crystal, symmetry, system, theory, remark, result, experiment
ordered Sc0.25Ga0.25Al0.5N, "P-42m, no. 111", applied [001]–[100] shear of +1.5%, GLLB-SC, doubtful, hole eff. mass (directional harmonic avg.) 2.304 m_0, -
Al4Se3S, P3m1, -, PBEsol+D3, -, hole eff. mass (directional harmonic avg.) 0.428 m_0, -
ordered Ge0.75Si0.25O2, "P2, no. 3", "biaxial ε_∥ = +0.5%, (001) plane", DFT (r2SCAN), doubtful, hole eff. mass (directional harmonic avg.) 1.050 m_0, -
SiO2, P6222, -1% uniaxial strain along [0001], GLLB-SC, doubtful, hole eff. mass (directional harmonic avg.) 2.760 m_0, -
InAl2BN4, "P3m1, no. 156", -, revTPSS, -, hole eff. mass (directional harmonic avg.) 0.632 m_0, -
4H-silicon carbide, "P6_3mc, no. 186", -, DFT (PBEsol), -, hole eff. mass (directional harmonic avg.) 0.620 m_0, "hole mass 1 m_e (4H, density-of-states)"
AgCuAl2Se4, I-4, -, DFT (PBE), -, hole eff. mass (directional harmonic avg.) 0.375 m_0, -
spinel tin nitride, "Fd-3m, no. 227", external pressure of 12 GPa, DFT (r2SCAN), doubtful, hole eff. mass (directional harmonic avg.) 0.811 m_0, -
GaS, R-3m, +2.4% biaxial strain in the (0001) plane, DFT (LDA), -, "hole eff. mass (directional harmonic avg.) 0.293 m_0; energy difference ΔE with respect to the unstrained lattice 10.07 meV/atom; average in-plane normal stress (+ tensile, − compressive) 3.126 GPa", -
NbVO5, "Cm, no. 8", -, DFT (PBEsol), -, hole eff. mass (directional harmonic avg.) 2.049 m_0, -
Te2P2O9, Cc, -, DFT (PBEsol), -, hole eff. mass (directional harmonic avg.) 2.431 m_0, -
ordered Hf0.5Zr0.5Cl4, "P2, no. 3", -, PBE+D3(BJ), doubtful, hole eff. mass (directional harmonic avg.) 2.056 m_0, -
Al4P3As, I-42m, -, DFT (r2SCAN), -, hole eff. mass (directional harmonic avg.) 0.341 m_0; G_H 50.39 GPa; Young's modulus (Voigt–Reuss–Hill average) 126.8 GPa; elastic constant C11 133.0 GPa; elastic constant C12 64.50 GPa, -
Cu2ScAlO4, "C2/m, no. 12", -, DFT (PBE), doubtful, hole eff. mass (directional harmonic avg.) 1.208 m_0, -
monoclinic InGaO3, -, "biaxially strained by +1.6% in the (001) plane, cell otherwise fixed", DFT (LDA), doubtful, hole eff. mass (directional harmonic avg.) 4.308 m_0, -
cubic hafnia, -, external pressure of 9 GPa, DFT (LDA), -, hole eff. mass (directional harmonic avg.) 0.708 m_0, -